Q: What does PET-OMat-S (machine-learned potential) give for Ga1 In1 Se2 [P4/mmm]?
A: The elastic constant C44 is 23.04 GPa, the Poisson's ratio (Hill average) is 0.356, the longitudinal speed of sound in a polycrystal is 3.571 km/s, the transverse speed of sound in a polycrystal is 1.690 km/s and the elastic Debye temperature is 196.5 K.

Q: What does PET-MAD-S 1.6 (machine-learned potential) give for H7 Rb3 Si1 [P4/mbm]?
A: The elastic constant C44 is 8.05 GPa, the Poisson's ratio (Hill average) is 0.290, the longitudinal speed of sound in a polycrystal is 3.233 km/s, the transverse speed of sound in a polycrystal is 1.757 km/s and the elastic Debye temperature is 232.6 K.

Task: estimate the MACE-MPA-0 (machine-learned potential) result for Ce1 Fe1 Ge2 Mn1 [I-4m2].
Answer: elastic constant C44 63.64 GPa, Poisson's ratio (Hill average) 0.273, longitudinal speed of sound in a polycrystal 4.535 km/s, transverse speed of sound in a polycrystal 2.534 km/s and elastic Debye temperature 325.8 K

Task: estimate the PET-OMat-S (machine-learned potential) result for Cu1 Fe1 Ni6 [P4/mmm].
Answer: elastic constant C44 127.8 GPa, Poisson's ratio (Hill average) 0.294, longitudinal speed of sound in a polycrystal 5.854 km/s, transverse speed of sound in a polycrystal 3.163 km/s and elastic Debye temperature 473.0 K

Q: What does PET-OMat-S (machine-learned potential) give for Al4 Cu1 Ni2 [I4/mmm]?
A: The elastic constant C44 is 23.98 GPa, the Poisson's ratio (Hill average) is 0.373, the longitudinal speed of sound in a polycrystal is 5.364 km/s, the transverse speed of sound in a polycrystal is 2.411 km/s and the elastic Debye temperature is 339.1 K.

Q: What does PET-OMat-S (machine-learned potential) give for Ge1 In1 Pu2 [P4/mmm] (remark: not the ground state)?
A: The elastic constant C44 is 54.36 GPa, the highest zone-centre vibration of the computed cell is 147.6 cm⁻¹, the Poisson's ratio (Hill average) is 0.327, the longitudinal speed of sound in a polycrystal is 2.584 km/s, the transverse speed of sound in a polycrystal is 1.312 km/s and the elastic Debye temperature is 152.7 K.

Task: estimate the MACE-MPA-0 (machine-learned potential) result for delafossite YCuO2 [R-3m].
Answer: elastic constant C44 20.70 GPa and Poisson's ratio (Hill average) 0.357

Q: What does PET-MAD-S 1.6 (machine-learned potential) give for Cd5S2SeTe2 [R-3m]?
A: The elastic constant C44 is 30.67 GPa, the Poisson's ratio (Hill average) is 0.306, the longitudinal speed of sound in a polycrystal is 3.860 km/s, the transverse speed of sound in a polycrystal is 2.042 km/s and the elastic Debye temperature is 236.4 K.

Q: What does PET-OMat-S (machine-learned potential) give for Au4CuIn5 [P3m1]?
A: The elastic constant C44 is 8.81 GPa and the Poisson's ratio (Hill average) is 0.433.

Task: estimate the PET-OMAD-S (machine-learned potential) result for MgHgCdTe3 [P3m1].
Answer: elastic constant C44 8.37 GPa, Poisson's ratio (Hill average) 0.376, longitudinal speed of sound in a polycrystal 2.979 km/s, transverse speed of sound in a polycrystal 1.329 km/s and elastic Debye temperature 137.7 K

Task: estimate the PET-MAD-S 1.6+D3(BJ) (machine-learned potential) result for As2 S2 Se1 [R-3m].
Answer: elastic constant C44 18.94 GPa and Poisson's ratio (Hill average) 0.277

Q: What does PET-OMat-S (machine-learned potential) give for Co4 P3 Sr1 [P4/mmm]?
A: The elastic constant C44 is 55.97 GPa, the Poisson's ratio (Hill average) is 0.244, the longitudinal speed of sound in a polycrystal is 5.739 km/s, the transverse speed of sound in a polycrystal is 3.338 km/s and the elastic Debye temperature is 452.2 K.